Task: estimate the GGA-PBE result for monoclinic ordered Sc0.8In0.2N in C2/m (+1% uniaxial strain along [100]).
Answer: energy difference ΔE with respect to the unstrained lattice 1.259 meV per atom and stress along the uniaxial loading direction (positive for tension) 3.404 GPa

Q: What does MACE-MPA-0+D3(BJ) (machine-learned potential) give for an isolated sheet of ordered WSe1.5Te0.5 (-2% biaxial strain in its plane)?
A: The energy difference ΔE with respect to the unstrained lattice is 11.65 meV per atom and the mean normal membrane stress (tension positive) is -2.909 N/m.

Q: What does MACE-MPA-0+D3(BJ) (machine-learned potential) give for MnReS4 in P-1 (-1.5% uniaxial strain along [001])?
A: The energy difference ΔE with respect to the unstrained lattice is 2.003 meV per atom and the stress along the uniaxial loading direction (positive for tension) is -2.434 GPa.

Q: What does GGA-PBEsol give for cubic BaZrO3 in Pm-3m (+2.4% uniaxial strain along [111], other dimensions held)?
A: The energy difference ΔE with respect to the unstrained lattice is 6.726 meV per atom and the stress along the uniaxial loading direction (positive for tension) is 6.312 GPa.

Q: What does rigid-ion Morse (force field) give for BaSrTi2O6 in I4mm (+2% uniaxial strain along [100], other dimensions held) (remark: doubtful)?
A: The energy difference ΔE with respect to the unstrained lattice is 4.636 meV per atom and the stress along the uniaxial loading direction (positive for tension) is 5.826 GPa.

Q: What does GGA-PBEsol give for trigonal In2Ga4As5Sb in P3m1 (+2% uniaxial strain along [11-20])?
A: The energy difference ΔE with respect to the unstrained lattice is 2.547 meV per atom and the stress along the uniaxial loading direction (positive for tension) is 1.630 GPa.

Task: estimate the PET-MAD-S 1.6 (machine-learned potential) result for tetragonal YInN2 in P4/mmm (-2% uniaxial strain along [110]).
Answer: energy difference ΔE with respect to the unstrained lattice 4.587 meV per atom and stress along the uniaxial loading direction (positive for tension) -5.559 GPa

Q: What does optB88-vdW give for LaTaO4 in I-4m2 (+1% uniaxial strain along [110])?
A: The energy difference ΔE with respect to the unstrained lattice is 0.461 meV per atom and the stress along the uniaxial loading direction (positive for tension) is 0.886 GPa.

Task: estimate the PET-MAD-S 1.6+D3(BJ) (machine-learned potential) result for tetragonal Ge2CO2 in I-4m2 (-2.4% biaxial strain in the (001) plane).
Answer: energy difference ΔE with respect to the unstrained lattice 12.91 meV per atom and mean in-plane normal stress in the tension-positive convention -7.497 GPa

Q: What does SevenNet-l3i5 (machine-learned potential) give for NbTi3O8 in P2/m (-0.5% biaxial strain in the (010) plane)?
A: The energy difference ΔE with respect to the unstrained lattice is 0.561 meV per atom and the mean in-plane normal stress in the tension-positive convention is -1.630 GPa.

Q: What does rev-vdW-DF2 give for orthorhombic Pb2SiC in Pmm2 (-3.6% uniaxial strain along [001]) (remark: doubtful)?
A: The energy difference ΔE with respect to the unstrained lattice is 3.396 meV per atom.

Q: What does PET-OMat-S (machine-learned potential) give for monoclinic Ti2PdNiSi4 in Pm (+4.5% shear strain between [010] and [001])?
A: The energy difference ΔE with respect to the unstrained lattice is 9.910 meV per atom and the shear stress τ is 4.789 GPa.

Task: estimate the PET-MAD-S 1.6 (machine-learned potential) result for tetragonal Ru2Ni in P4/nmm (+2% biaxial strain in the (100) plane, other dimensions held).
Answer: energy difference ΔE with respect to the unstrained lattice 16.79 meV per atom and mean in-plane normal stress in the tension-positive convention 10.25 GPa

Task: estimate the GGA-PBEsol result for rhombohedral ZrVWC2 in R3m (+2.4% biaxial strain in the (0001) plane).
Answer: energy difference ΔE with respect to the unstrained lattice 16.60 meV per atom and mean in-plane normal stress in the tension-positive convention 9.345 GPa

Q: What does PET-OMat-S (machine-learned potential) give for an isolated sheet of HfTiS2Se2 (+0.5% biaxial strain in its plane)?
A: The energy difference ΔE with respect to the unstrained lattice is 0.482 meV per atom and the mean normal membrane stress (tension positive) is 0.411 N/m.

Q: What does GGA-PBE give for trigonal Cu4AlGa3O8 in P-3m1 (-1.2% biaxial strain in the (0001) plane)?
A: The energy difference ΔE with respect to the unstrained lattice is 2.999 meV per atom and the mean in-plane normal stress in the tension-positive convention is -3.552 GPa.

Q: What does rigid-ion Morse (force field) give for rhombohedral magnesium metasilicate in R3c (+2.4% biaxial strain in the (0001) plane)?
A: The energy difference ΔE with respect to the unstrained lattice is 16.26 meV per atom and the mean in-plane normal stress in the tension-positive convention is 11.71 GPa.

Q: What does MACE-MPA-0 (machine-learned potential) give for trigonal YLuAl2O6 in P-3m1 (+2% biaxial strain in the (10-10) plane, other dimensions held)?
A: The energy difference ΔE with respect to the unstrained lattice is 11.19 meV per atom and the mean in-plane normal stress in the tension-positive convention is 7.317 GPa.

Q: What does MACE-MPA-0 (machine-learned potential) give for ThCr2Si2-type BaNi2As2 (-1.5% uniaxial strain along [001])?
A: The energy difference ΔE with respect to the unstrained lattice is 0.601 meV per atom and the stress along the uniaxial loading direction (positive for tension) is -0.649 GPa.

Task: estimate the PET-OMat-S (machine-learned potential) result for trigonal ordered W0.5Mo0.5N in P-3m1 (+3% biaxial strain in the (0001) plane, other dimensions held).
Answer: energy difference ΔE with respect to the unstrained lattice 41.19 meV per atom and mean in-plane normal stress in the tension-positive convention 20.02 GPa

Q: What does PET-OMAD-S (machine-learned potential) give for PdNiGe2 in P21/m (+4.5% biaxial strain in the (010) plane)?
A: The energy difference ΔE with respect to the unstrained lattice is 15.82 meV per atom and the mean in-plane normal stress in the tension-positive convention is 3.840 GPa.

Task: estimate the CHGNet 0.3.0 (machine-learned potential) result for cubic Ni3O4 in Fd-3m (+2.4% shear strain between [001] and [110]).
Answer: energy difference ΔE with respect to the unstrained lattice -1.031 meV per atom and shear stress τ 1.012 GPa

Q: What does GGA-PBE give for monoclinic MgZn3S2Se2 in Pm (+2.4% shear strain between [001] and [100])?
A: The energy difference ΔE with respect to the unstrained lattice is 0.882 meV per atom and the shear stress τ is 0.523 GPa.

Q: What does LAK give for tetragonal LiMg6InO8 in P4/mmm (-0.75% biaxial strain in the (110) plane) (remark: doubtful: it includes the strain energy of another functional's geometry)?
A: The energy difference ΔE with respect to the unstrained lattice is -1.148 meV per atom.